compound; symmetry; theory; remark; formation energy [eV per atom]; lab value
Ca2CrTaO6; C2/m; OFR2; doubtful: it includes the strain energy of another functional's geometry; -2.93; -
CsNO2; P3121; DFT-PBEsol; -; -1.03; CsNO2 (Pm-3m): formation enthalpy = -369.45 kJ/mol (298.15 K)
CuSrS2; Cmcm; MACE-MPA-0 (machine-learned potential); -; -1.12; -
AlAgRu3Mo3; Pmm2; r2SCAN+SOC; -; 0.17; -
AgCoBa2N2; Pmmm; DFT-HSE06; -; -0.33; -
Sn2TaZrTe8; P2/m; PET-OMat-S (machine-learned potential); doubtful: it includes the strain energy of another functional's geometry; -0.35; -
Ni4VTi3; P4/mmm; DFT-PBEsol; -; -0.28; -
MnCaF6; C2/m; DFT-HSE06; -; -3.08; -